Si: silicon with 1 B, 1 O and 1 H added, and 2 Si removed, structure 8b0e64 | r2SCAN | energy difference ΔE with respect to the starting configuration: -0.63 eV